Calculated properties

Formula, Space group, Case, Functional, Shortest He-Ti distance [Å], Shortest He-Al distance [Å], Distance of He from the nearest ideal Al site [Å]
AlTi2C, #194, "interstitial He, energetically preferred site, He with 2 Ti and 3 Al neighbors", r2SCAN meta-GGA, 1.99, 2.34, 1.79